Calculated properties

Crystal; Symmetry; System; Method; Remark; Change in volume [%]
TiVIr6; #187; at p = 10 GPa; r2SCAN meta-GGA; -; -2.800
BaFeRhO6; #149; at p = 1.5 GPa; GGA-PBEsol; doubtful; -1.587
Sn3Br2I4; #164; at p = 2 GPa; r2SCAN+rVV10; -; -8.733
InBi; P4/mmm; at 4 GPa; r2SCAN meta-GGA; -; -7.500
Ta8Co3NiAl12; #166; at p = 7.5 GPa; r2SCAN meta-GGA; -; -3.658
Mg3WPd12; #123; at p = 12 GPa; r2SCAN meta-GGA; -; -6.133
CoPd; #166; at p = 6 GPa; GGA-PBEsol; -; -2.577
CaFeSb2; #129; at p = 3 GPa; GGA-PBEsol; -; -5.087
Fe6CN2; #162; at p = 15 GPa; GGA-PBEsol; -; -5.332
Hf4Ru5Zn; #123; at p = 5 GPa; r2SCAN meta-GGA; -; -2.282
hexagonal W2N3; -; at p = 1.5 GPa; r2SCAN+D3(BJ); -; -1.489
GeC; #156; at p = 10 GPa; r2SCAN meta-GGA; -; -4.698
Ti2MnIn; P4/mmm; at 2 GPa; r2SCAN meta-GGA; -; -1.401
Zr6CrAs2; #189; at p = 15 GPa; r2SCAN meta-GGA; -; -9.478
Ca4Ti3O10; I4/mmm; at 10 GPa; HSE06 hybrid DFT; -; -4.979
Sr2HfTiO6; #123; at p = 5 GPa; HSE06 hybrid DFT; -; -2.554
Ga4Se3S; P63mc; at 3 GPa; HSE06+D3; -; -7.006
TaWMo2C4; #156; at p = 1.5 GPa; r2SCAN meta-GGA; -; -0.423
Sc2GeO4; R-3m; at 1.5 GPa; r2SCAN meta-GGA; -; -3.412
TiMoSi6C8; #160; at p = 20 GPa; r2SCAN meta-GGA; -; -7.623
C6FI2N3O6; C2; at 2 GPa; HSE06+D3; -; -14.84
TiCo4Al3; #139; at p = 9 GPa; r2SCAN meta-GGA; -; -4.280
Ag4CuAuNb2Te8; #119; at p = 3 GPa; HSE06 hybrid DFT; -; -10.55
Ca2PdAu3In2; #156; at p = 4 GPa; r2SCAN meta-GGA; -; -4.474